First-principles data

formula; system; theory; remark; result
Ta(CH₃OH)(CH₃O)(NH)(ads) → Ta(CH₃O)(NH)(ads) + CH₃OH(ads) on ε-TaN(101̄1) (N termination); -; rev-vdW-DF2; this method missed its lab check; transition-state energy relative to the adsorbed reactant 0.61 eV
the reaction COOH* → COH* + O* on Mo(111); -; r²SCAN+rVV10//rev-vdW-DF2; the same calculation in rev-vdW-DF2 missed its lab check; transition-state energy relative to the adsorbed reactant 0.99 eV
elementary step SiH₂F₂* → SiHF₂* + H* on the Ni-terminated (100) surface of δ-Ni₂Si (axes b < a < c); -; r²SCAN+rVV10//rev-vdW-DF2; "the same calculation in rev-vdW-DF2 missed its lab check; it probably has a faster way to split"; "transition-state energy relative to the adsorbed reactant 0.16 eV; transition-state energy referenced to the vapour-phase reactant -1.97 eV"
*NbBr₅ → *NbBr₄ + *Br on NbSi₂(101̄2) (Si-terminated); -; optB88-vdW//rev-vdW-DF2; "the same calculation in rev-vdW-DF2 missed its lab check; it probably has a faster way to split"; "transition-state energy relative to the adsorbed reactant 0.13 eV; transition-state energy referenced to the vapour-phase reactant -2.61 eV"
reaction CH₃O* → HCHO* + H* on Ru/Si-terminated CsCl-type RuSi(110); -; optB88-vdW//rev-vdW-DF2; the same calculation in rev-vdW-DF2 missed its lab check; transition-state energy relative to the adsorbed reactant 1.20 eV
the reaction Ru(EtCp)2* → Ru(EtCp)* + (EtCp)* on Ru(0001) precovered with 5.0 O per nm²; 1.59 nm² cell; RPBE//rev-vdW-DF2; "a lower path, on which other bonds change too, may exist; the path may rise further; only an estimate, as no saddle converged; the reactant is unbound in this method, so this means little"; transition-state energy relative to the adsorbed reactant 2.06 eV
the reaction Al(dmap)(CH3)2* → Al(CH3)2* + dmap* on Al/Ni-terminated NiAl(110); dmap: 1-dimethylamino-2-propoxide; r²SCAN+rVV10//rev-vdW-DF2; "the same calculation in rev-vdW-DF2 missed its lab check; DFT didn't follow the whole path"; "transition-state energy relative to the adsorbed reactant 1.27 eV; transition-state energy referenced to the vapour-phase reactant -0.27 eV"
elementary step *SiI → *I + *Si on Cu(111); -; rev-vdW-DF2; "this method missed its lab check; the saddle is mainly another motion than the bond's breaking"; transition-state energy relative to the adsorbed reactant 0.21 eV
*AlCl₂F → *AlCl₂ + *F on Al₃Ta(110) (Al-terminated); -; r²SCAN+rVV10//rev-vdW-DF2; "the same calculation in rev-vdW-DF2 missed its lab check; the top lies below the separated reactants or products"; "transition-state energy relative to the adsorbed reactant 0.79 eV; transition-state energy referenced to the vapour-phase reactant -1.80 eV"
reaction Rh(EtCp)(cod)* → Rh(cyclo[CH2CH2CHCHCH2CHCHCH])(EtCp)* + H* on Rh(211); cod: 1,5-cyclooctadiene; RPBE//rev-vdW-DF2; "the barrier may be far too high, as the path may not begin at the reactant's lowest pose; the reactant is unbound in this method, so this means little"; transition-state energy relative to the adsorbed reactant 1.12 eV
*CH₃CH(CH₃)NCHCHNH → *CH₃CH(CH₃)NCHCHN + *H on the Ni/Si-terminated NiSi(111) facet; -; r²SCAN+rVV10//rev-vdW-DF2; "the same calculation in rev-vdW-DF2 missed its lab check; the surface itself rearranges"; transition-state energy relative to the adsorbed reactant 1.47 eV
fragmentation of a C6 chain adsorbed on Ir(111) into surface-bound CCCC and C2; chain-C6: a chain of bare carbon atoms; RPBE//rev-vdW-DF2; -; transition-state energy relative to the adsorbed reactant 2.24 eV
*Ni(PF₃)₂ → *Ni(PF₃) + *PF₃ on the Si-terminated (111) facet of NiSi₂; -; RPBE//rev-vdW-DF2; -; transition-state energy relative to the adsorbed reactant 1.06 eV
the reaction COH* → CO* + H* on Si-terminated C54-TiSi2(111); -; optB88-vdW//rev-vdW-DF2; the same calculation in rev-vdW-DF2 missed its lab check; transition-state energy relative to the adsorbed reactant 0.58 eV
the reaction CH3* → CH2* + H* on Si-terminated IrSi(011) (axes b < a < c); -; rev-vdW-DF2; this method missed its lab check; transition-state energy relative to the adsorbed reactant 1.09 eV
the reaction Al(C2H5)3* → Al(C2H5)2* + C2H5* on Al-terminated θ-CuAl2(001) precovered with 6.2 C2H5 per nm²; 1.46 nm² cell; RPBE//rev-vdW-DF2; "the surface itself rearranges; the layer rearranges into a higher form than its reference, and a lower one may exist; the reactant is unbound in this method, so this means little"; transition-state energy relative to the adsorbed reactant 4.46 eV
scission of surface-bound Co(CO)(NO) into surface-bound Co(CO) and NO on the Co/Si termination of CoSi₂(110); -; optB88-vdW//rev-vdW-DF2; the same calculation in rev-vdW-DF2 missed its lab check; transition-state energy relative to the adsorbed reactant 0.12 eV
splitting of surface-bound NHN into surface-bound N₂ and one hydrogen adatom on the (001) face of beta-Mo₂N terminated by molybdenum and nitrogen; -; optB88-vdW//rev-vdW-DF2; the same calculation in rev-vdW-DF2 missed its lab check; transition-state energy relative to the adsorbed reactant 0.93 eV
surface reaction C₂H₅(a) → C₂H₄(a) + H(a) on the Al termination of RuAl(100) in the presence of 9.3 preadsorbed Al atoms per nm²; cell cross-section 1.07 nm^2; r²SCAN+rVV10//rev-vdW-DF2; the same calculation in rev-vdW-DF2 missed its lab check on clean surfaces' barriers; "transition-state energy relative to the adsorbed reactant 1.53 eV; reverse reaction barrier with respect to separately adsorbed products 1.19 eV; ΔEa,app (covered − clean), with gas-phase reference states 0.11 eV"
NH* → H* + N* on Si-terminated tetragonal MoSi₂(112); -; r²SCAN+rVV10//rev-vdW-DF2; the same calculation in rev-vdW-DF2 missed its lab check; transition-state energy relative to the adsorbed reactant 1.37 eV
surface reaction CCCC_ads → CCC_ads + C_ads at the Si-terminated (101̄2) surface of TaSi₂; -; optB88-vdW//rev-vdW-DF2; "the same calculation in rev-vdW-DF2 missed its lab check; the surface itself rearranges"; transition-state energy relative to the adsorbed reactant 1.61 eV
formation of surface-bound Al(Me-amd) and C₂H₅ species from adsorbed Al(Me-amd)(C₂H₅) on the Al/Co-terminated (110) facet of CoAl; Me-amd: N,N'-dimethylacetamidinate; rev-vdW-DF2; this method missed its lab check; transition-state energy relative to the adsorbed reactant 0.26 eV
AlH₂Cl_ad → AlH₂_ad + Cl_ad on Al-terminated γ-TiAl (110); -; r²SCAN+rVV10//rev-vdW-DF2; "the same calculation in rev-vdW-DF2 missed its lab check; a bond is so stretched that an adsorbate may be little more than its pieces; the slab's lower magnetic state isn't used"; transition-state energy relative to the adsorbed reactant 0.64 eV
*Ti(NH₂)Br₂ → *Ti(NH₂)Br + *Br on the N/Ti-terminated TiN(100) facet; -; optB88-vdW//rev-vdW-DF2; the same calculation in rev-vdW-DF2 missed its lab check; transition-state energy relative to the adsorbed reactant 0.65 eV
reaction iPr-amd* → CH3CH(CH2)NC(CH3)NCH(CH3)CH3* + H* on Co(0001); iPr-amd: N,N'-diisopropylacetamidinate; optB88-vdW//rev-vdW-DF2; the same calculation in rev-vdW-DF2 missed its lab check; transition-state energy relative to the adsorbed reactant 0.94 eV
reaction AlH2(Cp)* → AlH(Cp)* + H* on Al/Ir-terminated IrAl(110); -; rev-vdW-DF2; "this method missed its lab check; a bond is so stretched that an adsorbate may be little more than its pieces; the saddle has no imaginary mode on a rigid slab"; transition-state energy relative to the adsorbed reactant 0.24 eV
*Al(N(CH₃)₂)3F → *Al(N(CH₃)₂)2F + *N(CH₃)₂ on Al₃Ti(110) (Al-terminated); -; rev-vdW-DF2; this method missed its lab check; transition-state energy relative to the adsorbed reactant 0.45 eV